DFT results

| Compound | Space group | Method | Sizes of spin moments (with spin-orbit coupling, Pa) [μB] | Net spin moment (with spin-orbit coupling) [μB per formula unit] |
|---|---|---|---|---|
| trigonal Cl6LiPaRb | #163 | r²SCAN+rVV10 | 0.86 | 0.93 |